DFT (PBE) predicts that a neutral N vacancy (site 2 of 2) in GaAl$_2$N$_3$ (No. 71) (30-atom cell) (remark: doubtful: the moment doesn't fit the electron count, so bands are partly filled on this k-mesh) has a total spin magnetic moment of the cell of 0.881 μ_B and a highest spin magnetic moment among all atomic sites of 0.165 μ_B.

DFT (PBE) gives neutral F in an interstitial position in α-CaH$_2$ (24-atom cell) a total spin magnetic moment of the cell of 1 μ_B and a highest spin magnetic moment among all atomic sites of 0.071 μ_B.

MS2 predicts that a substitutional Sn impurity at the Ga site (site 2 of 3) in ordered Ga$_{1.5}$Al$_{0.5}$S$_3$ (No. 146) (1 in 9) (remark: doubtful: the moment doesn't fit the electron count, so bands are partly filled on this k-mesh) has a total spin magnetic moment of the cell of 0.738 μ_B and a highest spin magnetic moment among all atomic sites of 0.141 μ_B.

HSE06 hybrid DFT gives a neutral Li vacancy in orthorhombic LiMgN (24-atom cell) (remark: doubtful) a total spin magnetic moment of the cell of 0.247 μ_B and a highest spin magnetic moment among all atomic sites of 0.055 μ_B.